Formula, Symmetry, Theory, Remark, Energy of mixing from Hf2NiGeSi and Zr2NiGeSi in the C2/m structure [meV/atom]
Hf₃ZrNi₂Ge₂Si₂, "Cm, no. 8", BEEF-vdW, doubtful: it includes the strain energy of another functional's geometry, 4.631